Simulation summary

Mg2Zn3Se4Te (space group R3m), -3.6% uniaxial strain along [1-100] by DFT (r2SCAN) (remark: without LO-TO splitting) → top zone-centre optical mode 343 1/cm
AsNS2F6 (space group C2/m) by rVV10 (remark: without LO-TO splitting) → top zone-centre optical mode 1469 1/cm
cubic IrRh3 (space group No. 221) by HISS (remark: without LO-TO splitting) → top zone-centre optical mode 243 1/cm
trigonal Br6CaCsSb (space group No. 149) by DFT (LDA) (remark: without LO-TO splitting) → top zone-centre optical mode 226 1/cm
Au2AgPdIn2 (space group C2) by MACE-MPA-0 (machine-learned potential) (remark: doubtful: the cells may differ in a second way, such as a distortion that only some of them made, so their differences needn't come from the stated change; without LO-TO splitting) → top zone-centre optical mode 145 1/cm
tetragonal AlN5Sb4 (space group No. 119) by DFT (r2SCAN) (remark: without LO-TO splitting) → top zone-centre optical mode 670 1/cm
CdMg7O8 (space group P3m1) by r²SCAN+D3(BJ) (remark: without LO-TO splitting) → top zone-centre optical mode 591 1/cm
VMo2 (space group I4/mmm) by DFT-PBEsol (remark: without LO-TO splitting) → top zone-centre optical mode 301 1/cm